Relaxed structures from a DFT study of the etch step (*Ge)GeH3 + H(g) → *Ge• + GeH4(g) (H• breaking the last Ge-Ge back bond; once the site has reacted with 2 H2) on Ge(110), with one H on each top Ge atom

They can include metastable forms and reference structures, such as a clean host or a free molecule. Learned potentials proposed many of the starting structures, and made any amorphous part.

A slab (Ge60H24), relaxed in r2SCAN+rVV10 with the first 24 atoms held:
84
Lattice="11.9997 0 0 0 11.3135 0 0 0 22.5" pbc="T T F"
H 2 0.518 6
H 6 0.518 6
H 10 0.518 6
H 0 3.724 6
H 4 3.724 6
H 8 3.724 6
H 2 6.175 6
H 6 6.175 6
H 10 6.175 6
H 0 9.381 6
H 4 9.381 6
H 8 9.381 6
Ge 2 1.414 7.253
Ge 6 1.414 7.253
Ge 10 1.414 7.253
Ge 0 2.828 7.253
Ge 4 2.828 7.253
Ge 8 2.828 7.253
Ge 2 7.071 7.253
Ge 6 7.071 7.253
Ge 10 7.071 7.253
Ge 0 8.485 7.253
Ge 4 8.485 7.253
Ge 8 8.485 7.253
Ge 2 -0.001 9.233
Ge 6 -0.001 9.233
Ge 10 -0.001 9.233
Ge 0 4.244 9.233
Ge 4 4.243 9.233
Ge 8 4.243 9.233
Ge 2 5.656 9.233
Ge 6 5.656 9.233
Ge 10 5.656 9.233
Ge 0 9.9 9.233
Ge 4 9.9 9.233
Ge 8 9.9 9.233
Ge 2 1.414 11.225
Ge 6 1.413 11.225
Ge 9.999 1.414 11.225
Ge 0 2.829 11.225
Ge 4 2.829 11.225
Ge 8 2.829 11.225
Ge 2 7.071 11.225
Ge 6 7.07 11.226
Ge 9.999 7.07 11.225
Ge 0 8.485 11.225
Ge 4 8.486 11.225
Ge 8 8.486 11.225
Ge 2 -0.001 13.217
Ge 6 -0.001 13.219
Ge 10 -0.001 13.218
Ge -0.001 4.242 13.218
Ge 4 4.243 13.219
Ge 7.999 4.243 13.219
Ge 1.999 5.656 13.218
Ge 6 5.657 13.219
Ge 10 5.656 13.218
Ge 0 9.9 13.217
Ge 4 9.9 13.218
Ge 8 9.899 13.218
Ge 2 1.428 15.189
Ge 6 1.429 15.19
Ge 10 1.428 15.191
Ge 0 2.811 15.189
Ge 4 2.812 15.19
Ge 8 2.812 15.19
Ge 1.999 7.086 15.19
Ge 6.001 7.085 15.192
Ge 10 7.087 15.19
Ge 0 8.471 15.19
Ge 4.001 8.468 15.189
Ge 8 8.47 15.191
H 2.001 0.531 16.442
H 6.001 0.533 16.444
H 10 0.531 16.444
H 0.001 3.707 16.443
H 4 3.708 16.444
H 8.001 3.708 16.444
H 1.998 6.191 16.443
H 6.002 6.188 16.445
H 10 6.191 16.443
H -0.001 9.367 16.443
H 4 9.364 16.443
H 8 9.367 16.444

A slab (Ge60H26), relaxed in r2SCAN+rVV10 with the first 24 atoms held:
86
Lattice="11.9997 0 0 0 11.3135 0 0 0 22.5" pbc="T T F"
H 2 0.518 6
H 6 0.518 6
H 10 0.518 6
H 0 3.724 6
H 4 3.724 6
H 8 3.724 6
H 2 6.175 6
H 6 6.175 6
H 10 6.175 6
H 0 9.381 6
H 4 9.381 6
H 8 9.381 6
Ge 2 1.414 7.253
Ge 6 1.414 7.253
Ge 10 1.414 7.253
Ge 0 2.828 7.253
Ge 4 2.828 7.253
Ge 8 2.828 7.253
Ge 2 7.071 7.253
Ge 6 7.071 7.253
Ge 10 7.071 7.253
Ge 0 8.485 7.253
Ge 4 8.485 7.253
Ge 8 8.485 7.253
Ge 2.006 0.006 9.23
Ge 6.003 0.004 9.244
Ge 3.999 4.244 9.235
Ge 7.997 4.238 9.244
Ge 11.994 4.236 9.231
Ge 1.99 5.647 9.226
Ge 6 5.653 9.229
Ge 10 5.655 9.231
Ge 0.01 9.909 9.227
Ge 4 9.901 9.232
Ge 7.999 9.903 9.23
Ge 10 11.312 9.235
Ge 2.004 1.418 11.224
Ge 9.997 1.412 11.229
Ge 4.003 2.83 11.229
Ge 8.003 2.828 11.25
Ge 11.996 2.825 11.223
Ge 1.987 7.044 11.224
Ge 5.997 7.072 11.213
Ge 10.022 7.102 11.198
Ge 0.013 8.512 11.224
Ge 3.978 8.454 11.198
Ge 8.003 8.484 11.213
Ge 5.997 1.414 11.25
Ge 2.011 0.008 13.215
Ge 9.96 0.022 13.236
Ge 4.04 4.221 13.236
Ge 11.987 4.234 13.215
Ge 8.035 4.308 13.199
Ge 2.006 5.61 13.214
Ge 6.013 5.67 13.21
Ge 10.031 5.715 13.188
Ge 3.969 9.841 13.189
Ge 7.987 9.885 13.21
Ge 11.992 9.945 13.214
Ge 5.966 11.248 13.199
Ge 2.003 1.451 15.178
Ge 9.964 1.454 15.219
Ge 4.033 2.787 15.218
Ge 11.996 2.79 15.179
Ge 1.972 7.048 15.166
Ge 6.006 7.077 15.192
Ge 10.026 7.145 15.172
Ge 3.974 8.408 15.172
Ge 0.027 8.508 15.166
Ge 7.995 8.478 15.191
Ge 5.582 0.922 15.379
Ge 8.415 3.319 15.378
H 9.267 4.368 16.105
H 4.726 11.186 16.1
H 6.847 1.044 16.222
H 7.147 3.195 16.216
H 1.995 0.546 16.426
H 0.005 3.695 16.426
H 1.938 6.173 16.433
H 6.02 6.165 16.434
H 10.077 6.292 16.449
H 3.923 9.262 16.449
H 0.06 9.382 16.434
H 7.982 9.389 16.434
H 9.936 0.573 16.48
H 4.063 3.667 16.48

A slab (Ge60H28), relaxed in r2SCAN+rVV10 with the first 24 atoms held:
88
Lattice="11.9997 0 0 0 11.3135 0 0 0 22.5" pbc="T T F"
H 2 0.518 6
H 6 0.518 6
H 10 0.518 6
H 0 3.724 6
H 4 3.724 6
H 8 3.724 6
H 2 6.175 6
H 6 6.175 6
H 10 6.175 6
H 0 9.381 6
H 4 9.381 6
H 8 9.381 6
Ge 2 1.414 7.253
Ge 6 1.414 7.253
Ge 10 1.414 7.253
Ge 0 2.828 7.253
Ge 4 2.828 7.253
Ge 8 2.828 7.253
Ge 2 7.071 7.253
Ge 6 7.071 7.253
Ge 10 7.071 7.253
Ge 0 8.485 7.253
Ge 4 8.485 7.253
Ge 8 8.485 7.253
Ge 2.009 0.001 9.227
Ge 9.99 0.001 9.227
Ge 0 4.233 9.227
Ge 4.007 4.236 9.24
Ge 7.994 4.236 9.241
Ge 1.996 5.646 9.223
Ge 10.003 5.647 9.224
Ge 6 5.653 9.231
Ge 0 9.922 9.215
Ge 4.004 9.904 9.232
Ge 7.994 9.903 9.232
Ge 5.999 0.014 9.28
Ge 2.009 1.405 11.222
Ge 9.989 1.405 11.223
Ge -0.001 2.8 11.204
Ge 3.997 2.831 11.247
Ge 8.001 2.83 11.248
Ge 1.97 7.088 11.187
Ge 5.999 7.075 11.211
Ge 10.029 7.09 11.186
Ge 0 8.534 11.207
Ge 3.986 8.466 11.2
Ge 8.012 8.467 11.202
Ge 5.998 1.418 11.328
Ge 1.955 5.662 13.148
Ge 10.042 5.664 13.148
Ge 2.036 0.003 13.221
Ge 9.961 0.003 13.221
Ge 11.998 4.205 13.182
Ge 3.979 4.306 13.186
Ge 8.02 4.306 13.187
Ge 5.999 5.685 13.212
Ge 3.987 9.832 13.212
Ge 8.01 9.833 13.214
Ge -0.001 9.95 13.209
Ge 5.998 11.227 13.308
Ge 1.934 7.045 15.133
Ge 10.063 7.047 15.133
Ge -0.001 8.497 15.144
Ge 2.028 1.449 15.185
Ge 9.97 1.448 15.185
Ge -0.001 2.774 15.156
Ge 5.999 7.071 15.217
Ge 3.938 8.385 15.187
Ge 8.059 8.387 15.19
Ge 3.697 3.203 15.318
Ge 8.308 3.209 15.321
Ge 5.987 0.112 15.747
H 5.041 2.824 15.928
H 6.968 2.842 15.945
H 6.005 9.931 16.048
H 8.934 4.263 16.245
H 3.087 4.258 16.252
H 4.716 0.639 16.395
H 7.233 0.675 16.413
H 11.998 3.688 16.397
H 6.001 6.125 16.435
H 1.85 6.17 16.395
H 10.149 6.174 16.396
H 3.799 9.25 16.45
H -0.001 9.356 16.422
H 2.041 0.577 16.453
H 9.955 0.576 16.454
H 8.2 9.253 16.452

A slab (Ge60H28), relaxed in r2SCAN+rVV10 with the first 24 atoms held:
88
Lattice="11.9997 0 0 0 11.3135 0 0 0 22.5" pbc="T T F"
H 2 0.518 6
H 6 0.518 6
H 10 0.518 6
H 0 3.724 6
H 4 3.724 6
H 8 3.724 6
H 2 6.175 6
H 6 6.175 6
H 10 6.175 6
H 0 9.381 6
H 4 9.381 6
H 8 9.381 6
Ge 2 1.414 7.253
Ge 6 1.414 7.253
Ge 10 1.414 7.253
Ge 0 2.828 7.253
Ge 4 2.828 7.253
Ge 8 2.828 7.253
Ge 2 7.071 7.253
Ge 6 7.071 7.253
Ge 10 7.071 7.253
Ge 0 8.485 7.253
Ge 4 8.485 7.253
Ge 8 8.485 7.253
Ge 2.007 0.01 9.234
Ge 5.999 0.013 9.246
Ge 9.992 0.01 9.234
Ge 0 4.228 9.228
Ge 1.989 5.64 9.223
Ge 6 5.644 9.226
Ge 10.01 5.641 9.223
Ge 0 9.924 9.217
Ge 4.001 9.903 9.228
Ge 7.997 9.903 9.228
Ge 4.003 4.235 9.256
Ge 7.997 4.235 9.256
Ge 2.007 1.433 11.223
Ge 9.992 1.432 11.223
Ge -0.001 2.839 11.236
Ge 1.954 7.069 11.193
Ge 5.999 7.052 11.211
Ge 10.045 7.069 11.193
Ge 3.972 8.428 11.17
Ge 8.026 8.428 11.171
Ge 0 8.538 11.212
Ge 5.999 1.411 11.262
Ge 4.003 2.841 11.283
Ge 7.996 2.841 11.283
Ge 3.97 9.809 13.149
Ge 8.028 9.809 13.15
Ge 5.999 11.123 13.106
Ge 2.054 0.018 13.203
Ge 9.944 0.018 13.203
Ge -0.001 4.23 13.247
Ge 1.969 5.696 13.203
Ge 6 5.681 13.235
Ge 10.03 5.697 13.203
Ge -0.001 9.99 13.192
Ge 3.982 4.302 13.265
Ge 8.017 4.302 13.265
H 5.994 2.287 15.024
Ge -0.001 8.583 15.15
Ge 2.042 1.415 15.201
Ge 9.957 1.414 15.201
Ge -0.001 2.709 15.17
Ge 6 7.101 15.205
Ge 1.949 7.152 15.166
Ge 10.049 7.152 15.167
Ge 3.987 8.463 15.173
Ge 8.012 8.465 15.176
Ge 5.997 0.794 15.279
Ge 3.498 3.336 15.456
Ge 8.5 3.336 15.455
H 4.763 0.421 16.094
H 7.234 0.427 16.094
H 2.52 4.352 16.062
H 9.476 4.351 16.064
H 0 3.593 16.433
H 3.978 9.397 16.396
H 8.021 9.4 16.398
H -0.001 9.462 16.415
H 2.055 0.517 16.45
H 9.944 0.518 16.451
H 4.649 3.247 16.454
H 7.348 3.243 16.452
H 6.002 6.192 16.45
H 1.87 6.323 16.457
H 10.129 6.322 16.457

A slab (Ge60H28), relaxed in r2SCAN+rVV10 with the first 24 atoms held:
88
Lattice="11.9997 0 0 0 11.3135 0 0 0 25" pbc="T T F"
H 2 0.518 6
H 6 0.518 6
H 10 0.518 6
H 0 3.724 6
H 4 3.724 6
H 8 3.724 6
H 2 6.175 6
H 6 6.175 6
H 10 6.175 6
H 0 9.381 6
H 4 9.381 6
H 8 9.381 6
Ge 2 1.414 7.253
Ge 6 1.414 7.253
Ge 10 1.414 7.253
Ge 0 2.828 7.253
Ge 4 2.828 7.253
Ge 8 2.828 7.253
Ge 2 7.071 7.253
Ge 6 7.071 7.253
Ge 10 7.071 7.253
Ge 0 8.485 7.253
Ge 4 8.485 7.253
Ge 8 8.485 7.253
Ge 2.011 0.001 9.227
Ge 9.991 0.003 9.228
Ge 0 4.233 9.226
Ge 4.004 4.235 9.242
Ge 7.992 4.236 9.24
Ge 1.996 5.648 9.223
Ge 10.005 5.647 9.222
Ge 5.999 5.653 9.23
Ge 0 9.926 9.212
Ge 4.006 9.902 9.232
Ge 7.997 9.903 9.232
Ge 6.002 0.014 9.28
Ge 2.012 1.408 11.221
Ge 9.989 1.408 11.221
Ge 0.001 2.801 11.203
Ge 4.001 2.831 11.248
Ge 8.003 2.833 11.247
Ge 1.969 7.092 11.184
Ge 6.001 7.075 11.211
Ge 10.03 7.089 11.184
Ge 0 8.537 11.205
Ge 3.988 8.469 11.205
Ge 8.014 8.469 11.2
Ge 6.002 1.419 11.329
Ge 1.958 5.666 13.148
Ge 10.044 5.665 13.147
Ge 2.041 0.008 13.221
Ge 9.964 0.006 13.22
Ge 0.001 4.208 13.18
Ge 3.981 4.308 13.188
Ge 8.021 4.309 13.184
Ge 6.001 5.688 13.212
Ge 3.99 9.836 13.215
Ge 8.014 9.834 13.211
Ge 0.002 9.957 13.206
Ge 6.003 11.227 13.306
Ge 1.937 7.049 15.133
Ge 10.07 7.047 15.133
Ge 0.003 8.502 15.14
Ge 2.026 1.452 15.185
Ge 9.969 1.453 15.184
Ge 11.997 2.78 15.155
Ge 6.003 7.077 15.214
Ge 3.941 8.39 15.193
Ge 8.065 8.388 15.186
Ge 3.693 3.207 15.32
Ge 8.305 3.211 15.319
Ge 5.998 0.109 15.746
H 5.03 2.83 15.943
H 6.965 2.848 15.944
H 6.008 9.927 16.041
H 3.07 4.258 16.249
H 8.936 4.264 16.242
H 4.73 0.641 16.396
H 7.244 0.67 16.414
H 11.998 3.693 16.397
H 5.997 6.13 16.432
H 1.844 6.179 16.396
H 10.158 6.175 16.395
H 8.205 9.253 16.449
H 0.004 9.358 16.42
H 2.038 0.582 16.454
H 9.956 0.58 16.451
H 3.801 9.259 16.454

A slab (Ge60H29, net moment 1 μB), relaxed in r2SCAN+rVV10 with the first 24 atoms held:
89
Lattice="11.9997 0 0 0 11.3135 0 0 0 25" pbc="T T F"
H 2 0.518 6
H 6 0.518 6
H 10 0.518 6
H 0 3.724 6
H 4 3.724 6
H 8 3.724 6
H 2 6.175 6
H 6 6.175 6
H 10 6.175 6
H 0 9.381 6
H 4 9.381 6
H 8 9.381 6
Ge 2 1.414 7.253
Ge 6 1.414 7.253
Ge 10 1.414 7.253
Ge 0 2.828 7.253
Ge 4 2.828 7.253
Ge 8 2.828 7.253
Ge 2 7.071 7.253
Ge 6 7.071 7.253
Ge 10 7.071 7.253
Ge 0 8.485 7.253
Ge 4 8.485 7.253
Ge 8 8.485 7.253
Ge 2.002 -0.001 9.233
Ge 9.997 -0.001 9.234
Ge 0 4.241 9.232
Ge 4 4.244 9.231
Ge 7.998 4.24 9.241
Ge 2 5.655 9.231
Ge 6 5.657 9.236
Ge 9.999 5.651 9.228
Ge 0 9.903 9.231
Ge 4.001 9.899 9.236
Ge 7.998 9.899 9.237
Ge 5.999 11.311 9.234
Ge 2.004 1.412 11.225
Ge 5.996 1.407 11.241
Ge 9.996 1.411 11.227
Ge 0.001 2.82 11.219
Ge 4.002 2.833 11.222
Ge 7.993 2.824 11.237
Ge 1.997 7.071 11.222
Ge 5.999 7.07 11.234
Ge 10.007 7.067 11.215
Ge 4.001 8.488 11.23
Ge 8.002 8.481 11.227
Ge 11.998 8.487 11.219
Ge 7.998 4.247 13.226
Ge 11.997 4.231 13.208
Ge 3.994 4.256 13.21
Ge 10.004 5.649 13.198
Ge 1.989 5.653 13.209
Ge 5.999 5.665 13.235
Ge 4.005 9.911 13.232
Ge 8.005 9.891 13.235
Ge 11.997 9.895 13.214
Ge 1.992 11.307 13.216
Ge 6.013 11.307 13.235
Ge 9.996 11.309 13.22
H 5.102 1.685 14.757
Ge 3.998 2.724 15.091
Ge 1.973 1.419 15.189
Ge 10.01 1.419 15.193
Ge 11.996 2.806 15.182
Ge 1.997 7.073 15.181
Ge 6.002 7.096 15.213
Ge 10.019 7.063 15.176
Ge 8.027 8.448 15.199
Ge 0.003 8.463 15.182
Ge 3.987 8.464 15.191
Ge 8.183 2.998 15.306
H 6.872 2.336 15.718
H 6.133 11.09 16.171
H 1.978 0.528 16.445
H 4.342 3.416 16.416
H 11.99 3.704 16.433
H 8.542 4.015 16.4
H 1.993 6.17 16.431
H 10.04 6.173 16.432
H 11.998 9.355 16.438
H 10.018 0.53 16.451
H 5.994 6.19 16.459
H 3.934 9.347 16.452
H 8.087 9.326 16.462
Ge 5.99 0.004 17.671
H 4.707 0.78 17.935
H 7.186 0.801 18.174
H 5.932 9.975 18.386

A slab (Ge59H25, net moment 1 μB), relaxed in r2SCAN+rVV10 with the first 24 atoms held:
84
Lattice="11.9997 0 0 0 11.3135 0 0 0 25" pbc="T T F"
H 2 0.518 6
H 6 0.518 6
H 10 0.518 6
H 0 3.724 6
H 4 3.724 6
H 8 3.724 6
H 2 6.175 6
H 6 6.175 6
H 10 6.175 6
H 0 9.381 6
H 4 9.381 6
H 8 9.381 6
Ge 2 1.414 7.253
Ge 6 1.414 7.253
Ge 10 1.414 7.253
Ge 0 2.828 7.253
Ge 4 2.828 7.253
Ge 8 2.828 7.253
Ge 2 7.071 7.253
Ge 6 7.071 7.253
Ge 10 7.071 7.253
Ge 0 8.485 7.253
Ge 4 8.485 7.253
Ge 8 8.485 7.253
Ge 2.001 -0.001 9.232
Ge 9.999 -0.001 9.232
Ge 0 4.242 9.232
Ge 4.001 4.241 9.238
Ge 7.999 4.24 9.238
Ge 2.001 5.654 9.231
Ge 6 5.655 9.234
Ge 9.998 5.653 9.231
Ge 0 9.902 9.23
Ge 4.001 9.9 9.236
Ge 7.998 9.9 9.236
Ge 6 11.311 9.235
Ge 2 1.413 11.223
Ge 6 1.41 11.242
Ge 9.999 1.413 11.223
Ge 0 2.828 11.222
Ge 4.001 2.825 11.231
Ge 7.998 2.825 11.233
Ge 1.996 7.07 11.22
Ge 6 7.063 11.233
Ge 10.004 7.07 11.22
Ge 0 8.485 11.218
Ge 4.002 8.482 11.225
Ge 7.997 8.482 11.225
Ge -0.001 4.244 13.211
Ge 3.996 4.24 13.225
Ge 8.003 4.24 13.227
Ge 5.999 5.649 13.23
Ge 1.999 5.657 13.21
Ge 10 5.658 13.21
Ge 0 9.896 13.209
Ge 4.003 9.901 13.228
Ge 7.997 9.9 13.228
Ge 1.999 11.305 13.209
Ge 6.001 11.304 13.228
Ge 10 11.306 13.209
Ge 1.966 1.413 15.178
Ge 10.03 1.413 15.178
Ge -0.001 2.802 15.171
Ge 1.995 7.082 15.185
Ge 6 7.084 15.197
Ge 10.006 7.083 15.186
Ge 0.001 8.472 15.182
Ge 3.996 8.462 15.193
Ge 8.004 8.462 15.193
Ge 3.839 2.92 15.262
Ge 8.175 2.942 15.277
H 5.109 2.118 15.524
H 6.896 2.176 15.594
H 1.957 0.525 16.435
H 10.041 0.526 16.436
H 11.998 3.689 16.43
H 3.642 3.89 16.436
H 8.428 3.93 16.425
H 1.981 6.187 16.438
H 6 6.185 16.449
H 10.022 6.189 16.439
H 0.001 9.369 16.433
H 3.992 9.359 16.446
H 8.007 9.359 16.446

A slab (Ge59H25, net moment 1 μB), relaxed in r2SCAN+rVV10 with the first 24 atoms held:
84
Lattice="11.9997 0 0 0 11.3135 0 0 0 25" pbc="T T F"
H 2 0.518 6
H 6 0.518 6
H 10 0.518 6
H 0 3.724 6
H 4 3.724 6
H 8 3.724 6
H 2 6.175 6
H 6 6.175 6
H 10 6.175 6
H 0 9.381 6
H 4 9.381 6
H 8 9.381 6
Ge 2 1.414 7.253
Ge 6 1.414 7.253
Ge 10 1.414 7.253
Ge 0 2.828 7.253
Ge 4 2.828 7.253
Ge 8 2.828 7.253
Ge 2 7.071 7.253
Ge 6 7.071 7.253
Ge 10 7.071 7.253
Ge 0 8.485 7.253
Ge 4 8.485 7.253
Ge 8 8.485 7.253
Ge 2 -0.001 9.233
Ge 9.999 -0.001 9.233
Ge 0 4.241 9.233
Ge 4.001 4.244 9.23
Ge 7.999 4.239 9.241
Ge 2.001 5.655 9.232
Ge 6.001 5.655 9.234
Ge 9.998 5.652 9.23
Ge 0 9.9 9.232
Ge 4 9.9 9.236
Ge 7.999 9.9 9.236
Ge 5.999 11.311 9.235
Ge 2.001 1.412 11.225
Ge 5.996 1.408 11.243
Ge 9.999 1.411 11.226
Ge 0 2.826 11.223
Ge 3.999 2.831 11.22
Ge 7.996 2.822 11.237
Ge 1.999 7.068 11.225
Ge 6 7.067 11.23
Ge 10.006 7.065 11.22
Ge -0.001 8.483 11.22
Ge 4.002 8.485 11.227
Ge 8.001 8.479 11.222
Ge 3.995 4.249 13.21
Ge 8 4.239 13.231
Ge 11.997 4.241 13.213
Ge 1.994 5.657 13.218
Ge 6.001 5.653 13.226
Ge 9.998 5.656 13.212
Ge 4.005 9.908 13.226
Ge 8.006 9.891 13.228
Ge 11.997 9.893 13.213
Ge 1.992 11.304 13.213
Ge 6.012 11.301 13.231
Ge 9.999 11.308 13.217
H 5.106 1.669 14.776
Ge 4.001 2.716 15.092
Ge 1.974 1.417 15.184
Ge 10.022 1.417 15.189
Ge 0.002 2.808 15.18
Ge 2.001 7.083 15.19
Ge 6.001 7.085 15.196
Ge 10.01 7.08 15.189
Ge 0.003 8.469 15.187
Ge 4 8.468 15.19
Ge 8.009 8.459 15.197
Ge 8.188 2.985 15.31
H 6.891 2.304 15.734
H 1.974 0.529 16.441
H 10.037 0.529 16.447
H 4.339 3.408 16.418
H 11.996 3.699 16.437
H 8.547 4.005 16.401
H 1.999 6.181 16.44
H 5.996 6.184 16.447
H 10.029 6.189 16.444
H 0.002 9.368 16.439
H 3.996 9.362 16.445
H 8.011 9.358 16.447
